DFT results

rhombohedral nickel rhodium oxide NiRhO3 (#148)
functional: r2SCAN
net magnetic moment μ: 0.2 μB/atom

trigonal CsNaAu intermetallic (#164)
functional: r²SCAN+rVV10
formation enthalpy: -0.2 eV per atom

CsAlGe2O6 (I41/a)
functional: r²SCAN+rVV10
ρ: 3.97 g/cm³
cohesive energy per atom: 5.30 eV per atom

cubic potassium lithium molybdenum oxide KLiMoO4 (#198)
functional: r2SCAN
ρ: 2.81 g/cm³
decomposition energy (negative if stable): -1 meV per atom
cohesive energy per atom: 5.08 eV per atom

cubic CeGdNi4 intermetallic (#216)
functional: r2SCAN
site magnetic moment (max.): 7.11 Bohr magnetons
saturation magnetisation μ_0M_s: 0.98 T
absolute value of the spin polarization at EF: 65 %
FM stabilisation energy against the most favourable competing order: 6 meV per magnetic atom

BiCdO3 (P21/c)
functional: r²SCAN+D4
ρ: 8.81 g/cm³
decomposition energy (negative if stable): 12 meV per atom

tetragonal iron selenide Fe4Se5 (#85)
functional: r2SCAN
site magnetic moment (max.): 3.20 Bohr magnetons
saturation magnetisation μ_0M_s: 0.00 T
FM stabilisation energy against the most favourable competing order: -421 meV per magnetic atom

orthorhombic Cs2AlH2(BH4) (#63), start: r²SCAN
functional: G0W0 from r²SCAN
lowest direct r2SCAN+G0W0 bandgap: 2.02 eV
offset of the smallest direct gap above the band gap in G0W0 starting from r2SCAN: 0.00 eV